First-principles data

formula  system  method  new Ga-In bond length in the product [angstrom]  new Ga-H bond length in the product [angstrom]
H-covered InN(0001) surface  reaction GaCH3(g) + H* → GaH(CH3)* (insertion in a surface bond) at a surface In atom, H on three top atoms in four, 1.30 nm² cell  r2SCAN+rVV10  2.66  1.55